DFT results

formula	space group	system	theory	result
Na2MoO4	I41/amd	W substituting for Mo, 1 in 4	r2SCAN	a 6.406 Å; lattice parameter c 9.065 Å; relative variation of the volume per atom 0.263 %
Al₅Co₂	#12	point defect Fe_Co, 12.5% Fe	PBE	a 8.484 Å; cell parameter along the b axis 3.611 Å; lattice parameter c 6.147 Å; mean dopant–neighbour distance over the 12 closest atoms 2.661 Å; relative variation of the volume per atom -0.001 %
ordered Sn₀.₅Ge₁.₅SiN₄	#6	-	PBEsol	a 7.968 Å; cell parameter along the b axis 3.076 Å; lattice parameter c 8.070 Å
Na3Cu2F5	I4/mmm	-	PBEsol	a 3.370 Å; lattice parameter c 21.56 Å; D_calc 3.949 g/cc; mean distance to the closest neighbouring atom 2.093 Å; minimum atomic pair distance r_min 1.980 Å